Computed values

r2SCAN predicts that a Si-site vacancy adjacent to Hf substituting for Si in α-quartz silicon(IV) oxide (P3₂21, no. 154) (net charge 0 e) (remark: such values missed their lab check) has an initial-state O 1s BE shift vs. pristine bulk (one atom, 1.1 Å from defect center) of 5.13 eV, an initial-state O 1s BE shift vs. pristine bulk (one atom, 1.6 Å from defect center) of 2.56 eV, an initial-state O 1s BE shift vs. pristine bulk (one atom, 1.8 Å from defect center) of 2.41 eV, an initial-state O 1s BE shift vs. pristine bulk (one atom, 1.9 Å from defect center) of -1.24 eV, an initial-state O 1s BE shift vs. pristine bulk (one atom, 2.9 Å from defect center) of -1.01 eV and an initial-state O 1s core-level binding-energy shift relative to the perfect crystal (single atom 3.1 Å from the defect center, lower value of the 2 inequivalent sites at that distance) of -0.68 eV.
r2SCAN+rVV10 on rescaled r2SCAN geometries gives a neutral Nb-site vacancy in NbN (niobium(III) nitride) (P6̄m2, no. 187) (referenced to elemental Nb) (remark: not checked against measurements) a formation energy of 3.9 eV.